* Sn4GeS5Se5, neutral S vacancy (site 2 of 5) in a sheet, 30-atom cell: DFT-HSE06 (remark: doubtful) E_vac − E_VBM 6.58 eV